Computed values

[optB88-vdW//rev-vdW-DF2] CH2OH adsorbed on Ru(10-15) precovered with 1.8 (Cp) per nm², 1.69 nm² cell (remark: the same calculation in rev-vdW-DF2 missed its lab check on clean surfaces): formation energy (against CH4(g), H2O(g) and H2(g)) = 0.73 eV
[DFT (r2SCAN)] amorphous In-Ga mixed oxide with a molar In-to-Ga ratio of 3:1, H atom (of a hydroxyl; nearest O at 0.977 and 1.97 Å; its O has In at 2.24 Å (which has 6 O), In at 2.40 Å (6 O), In at 2.47 Å (6 O)) at interstitial H (charge +1; as a hydroxyl; nearest metals In at 2.4 Å, In at 2.6 Å, In at 2.6 Å, In at 2.8 Å and In at 2.9 Å) (remark: such values missed their lab check, which had only other elements; a learned potential made the glass): quadrupole coupling C_Q of ²H = 0.259 MHz, field-gradient asymmetry η = 0.04
[hybrid DFT (HSE06)] AlN, pair made of substitutional Mg on the Al site and substitutional Ti on the Al site (Mg_Al–Ti_Al), charge -1, spin 1/2, about Cs symmetry, nucleus: N with 3 Al at 1.87 Å and 1 Ti at 2.09 Å, 2.09 Å from the atom with the most spin: principal ¹⁴N hyperfine value (smallest in size) = -0.66 MHz, principal ¹⁴N hyperfine value (middle in size) = -4.14 MHz, principal ¹⁴N hyperfine value (largest in size) = -4.36 MHz, core-polarization part of the isotropic ¹⁴N hyperfine coupling = -0.32 MHz
[HISS] Si, pair made of a substitutional N atom and C in an interstitial position (N_Si–C_i), M_tot = 0 μ_B at q = +1, M_tot = 1 μ_B at q = 0 (remark: such values missed their lab check): emission width at 0 K (hole capture at charge 0) = 0.20 eV
[r2SCAN+rVV10] single Nb atom adsorbed on Ni(111) (remark: this method missed its lab check on metal adatoms): adsorption energy from the free atom (negative if bound) = -5.312 eV
[HSE06 on r2SCAN geometries] amorphous Ga2O3 (a-Ga2O3), O atom (bonded to 3 Ga; 3.28 Å from the defect) at an O vacancy (charge +2; the missing O was bonded to 4 Ga; nearest metals Ga at 2.1 Å, Ga at 2.2 Å, Ga at 2.3 Å, Ga at 2.5 Å and Ga at 3.4 Å) (remark: such values missed their lab check; a learned potential made the glass; the sign means little, as η is near 1): quadrupole coupling C_Q of ¹⁷O = 5.52 MHz
[optB88-vdW//rev-vdW-DF2] the reaction C6H6* → cyclo[CCHCHCHCHCH]* + H* on Ir(100) (remark: not checked against measurements): reaction energy (each species adsorbed separately) = 0.72 eV
[r2SCAN with semicore states] amorphous In-Ga mixed oxide with a molar In-to-Ga ratio of 1:1, O atom (bonded to 3 In and 1 Ga at 1.87 to 2.60 Å), pristine structure from quench run 8 (remark: such values missed their lab check; a learned potential made the glass): quadrupole coupling C_Q of ¹⁷O = 3.55 MHz
[HSE06 on r2SCAN geometries] ZnS (space group F-43m), S-site O in the core of the 30° S-core Shockley partial, Burgers vector 1/6⟨112⟩, line along ⟨110⟩, glide plane (111), core structure: glide set, unreconstructed, one defect per 15.2 Å of line (remark: not checked against measurements): most stable charge state (at the core, Fermi level at mid-gap) = 0.00 e, most stable charge state (in the bulk, Fermi level at mid-gap) = 0.00 e
[RPBE on rescaled r2SCAN geometries] TiAl (space group P4/mmm), freestanding 1.27-nm-thick (110)-oriented thin film, 9-layer film with Al termination top and bottom, indexed on the four-atom cell, 300 K, I ∥ [1-10] (remark: not checked against measurements; a lower magnetic state may have been missed): ballistic conductance per width (Fermi level shifted by -0.2 eV) = 12.3 G₀/nm, ballistic conductance per width (Fermi level shifted by -0.1 eV) = 11.1 G₀/nm, ballistic conductance per width (Fermi level shifted by +0.1 eV) = 11.2 G₀/nm, ballistic conductance per width (Fermi level shifted by +0.2 eV) = 11.5 G₀/nm
[RPBE] single Ir atom adsorbed on Ag(100) (remark: the same calculation in r2SCAN+rVV10 missed its lab check on barriers; functionals disagree on its spin): hopping diffusion barrier in the easiest direction = 1.107 eV, barrier for exchange with a surface atom = 0.292 eV
[RPBE on r2SCAN geometries] Ti2AlC (space group P6_3/mmc), W_i diffusion (remark: not checked against measurements; a lower, disordered structure isn't counted): energy of the true interstitial above the lowest form, where it takes a host atom's site = 0.07 eV